tetragonal (P42/nmc) ZrO2 with Ag on 6.25% of the cation sites and compensating vacancies on 4.69% of the O sites, stress-free, one quasi-random Zr30Ag2O61 cell
functional: r²SCAN+rVV10
effective coordination of Ag atoms: 5.0
mean bond length around Ag: 2.384 Å
effective coordination of Zr atoms: 6.6
mean bond length around Zr: 2.148 Å
effective coordination of O atoms: 3.4
mean bond length around O: 2.154 Å